First-principles data

* ScNi4Co (No. 216): DFT-PBEsol density of electronic states g(E) within roughly 0.2 eV on either side of the Fermi level 1.591 states/eV per atom, spin polarisation near the Fermi level -60.23 %, highest spin magnetic moment among all atomic sites 1.727 Bohr magnetons